Calculated properties

[HSE06 hybrid DFT] F6 In1 Sb1 (R-3), -0.75% biaxial strain in the (0001) plane (remark: doubtful: it relaxed to a cell whose proportions differ from the given one's by over 8%): calculated smallest direct gap = 4.803 eV, hole mass (harmonic mean over directions) = 1.126 m_e, energy relative to the unstrained cell = 0.793 meV/atom, mean in-plane stress, positive in tension = -0.242 GPa
[HSE06 hybrid DFT] Mg2 O4 Si1 (I4/mmm): calculated smallest direct gap = 6.135 eV [experiment: Mg2 O4 Si1 (forsterite, Pnma): optical gap 7.5 eV (single crystal, onset of absorption, possibly excitonic, band gap may be higher, optical transmission)]
[HSE06 hybrid DFT] Ba2 Cs2 S1 Te2 (C2/m): calculated smallest direct gap = 2.834 eV, hole mass (harmonic mean over directions) = 0.586 m_e
[PBE0] Ag2 Hg1 S4 Si1 (Pmn21), -4.5% biaxial strain in the (001) plane, other dimensions held: calculated smallest direct gap = 2.579 eV, median energy of the optical transitions = 7.572 eV
[OFR2] Si5 Sn1 (P2/c): calculated smallest direct gap = 0.357 eV
[HSE06 hybrid DFT] Ag1 Li1 P2 Sr2 (P-6m2): calculated smallest direct gap = 1.567 eV
[r2SCAN meta-GGA] CdSiP2 (I-42d): calculated smallest direct gap = 1.604 eV [experiment: smallest direct gap 2.75 eV (chalcopyrite, 300 K, electroreflectance)]
[rVV10] alpha-SnO, +2.4% uniaxial strain along [110], other dimensions held: calculated smallest direct gap = 1.965 eV [experiment: unstrained SnO (P4/nmm): smallest direct gap 2.5 eV]
[rVV10] C26H26Br2N2O3 (P-1): calculated smallest direct gap = 1.021 eV
[B1WC] Hg2 Mg2 S3 Se1 (Cmm2): calculated smallest direct gap = 1.855 eV
[rev-vdW-DF2] Mo2 Se2 Te4 W1 (P-6m2): calculated smallest direct gap = 0.659 eV
[HSE06 hybrid DFT] Al4 Se8 Sn1 (R3m): calculated smallest direct gap = 0.728 eV
[HSE06+D3] C1 O2 (Pbcn): calculated smallest direct gap = 8.349 eV, hole mass (harmonic mean over directions) = 3.467 m_e
[HSE06+D3] Br4 Cl2 In1 Lu1 (C2), on the lattice of YLuCl2Br4: calculated smallest direct gap = 4.011 eV
[DFT-LDA] Cd1 Mg2 S4 Zn1 (P3m1), +1.2% biaxial strain in the (0001) plane: calculated smallest direct gap = 1.694 eV
[r2SCAN meta-GGA] Pb5 S1 Te4 (Imm2): calculated smallest direct gap = 0.938 eV